Simulation summary

Within PET-OMat-S (machine-learned potential), As1 Ba1 Mo1 O6 in P-31c is found to have an average volume per atom of 15.1 Å3/atom. Cu5 Ga1 Zn4 in P4/mmm was studied in BEEF-vdW, where its density of states within about 0.2 eV of the Fermi energy equals 0.232 states/eV per atom. NbPdSi in Pnma (+1% uniaxial strain along [100]) was studied in PET-MAD-S 1.6 (machine-learned potential), where its total energy per atom referenced to zero strain equals 0.748 meV/atom and its applied uniaxial stress (σ > 0 for tension) equals 1.589 GPa. Within mBJ, In3GaAs2Sb2 in Fmm2 (+1.5% biaxial strain in the (001) plane) is found to have a theoretical energy gap of 0.32 eV. C6H8N10O10 in P-1 (at 6 GPa) was studied in HSE06+BSE, where its electron–hole binding energy of the lowest direct excitonic state equals 2.007 eV. Pt3 Rh1 Si4 Sr2 in P-4m2 was studied in r2SCAN+SOC, where its density of states within about 0.2 eV of the Fermi energy equals 0.472 states/eV per atom. 4H-tin disulfide (+2% uniaxial strain along [11-20]) was studied in HSE06+D3, where its average volume per atom equals 23.6 Å3/atom. C2 La1 Ru1 in Amm2 was studied in PBEsol+DMFT, where its maximum dynamically screened moment of a d shell in the paramagnetic state equals 0.138 Bohr magnetons, its largest instantaneous d-electron local moment equals 1.541 Bohr magnetons and its quasiparticle mass enhancement equals 1.111. Within HSE06, Ge1 Mn1 Sc1 in P4/nmm is found to have an average volume per atom of 18.3 Å3/atom. Within MS-B86bl, Pt3 Ti5 in P-4m2 (remark: doubtful: it includes the strain energy of another functional's geometry) is found to have a formation enthalpy of -0.87 eV atom⁻¹. Within HSE06+BSE, Ac2 Cl1 N1 O1 in P3m1 is found to have an electron–hole binding energy of the lowest direct excitonic state of 0.534 eV and a RI at 589 nm (incl. excitons) of 2.337. Within PET-MAD-S 1.6 (machine-learned potential), Ge5 Si1 V2 W1 in P1 (-2.4% uniaxial strain along [010]) is found to have a total energy per atom referenced to zero strain of 7.597 meV/atom and an applied uniaxial stress (σ > 0 for tension) of -7.477 GPa. Co1 Fe1 Ni2 in I4/mmm (-1.2% biaxial strain in the (001) plane) was studied in r2SCAN, where its magnetic moment per atom equals 1.47 μB/atom. Within PET-OMat-S (machine-learned potential), La2Li3AlSn4 in P-4m2 is found to have a formation enthalpy of -0.59 eV atom⁻¹. Within PET-OMAD-S (machine-learned potential), C1 Nb2 Si1 in P6_3/mmc (+1% biaxial strain in the (0001) plane) is found to have an average volume per atom of 13.9 Å3/atom. C26H10F4S4 in P2_1/c (at 2 GPa) was studied in r2SCAN+D3(BJ), where its maximum first-shell bond length around sulfur equals 1.756 Å and its volume strain εV equals -9.674 %.